Calculated properties

With HSE06, we obtain for V substituting for Si close to the interface of SiO₂ with the polar 4H-SiC surfaces (1.3 Å into the 4H-SiC from interface 2, the C face, (000-1), of 4H-SiC against SiO2, at a site bonded to 4 C) (remark: one site in one model) a total spin magnetic moment (q = -1) of 2 Bohr magnetons, a shortest bond distance from the V atom, to a neighbouring C, charge state -1 of 2.001 Å, an intrinsic atomic orbital charge, V atom, q = -1 of 1.06 e and a max. Hirshfeld spin per atom (V, q = -1) of 1.78 Bohr magnetons.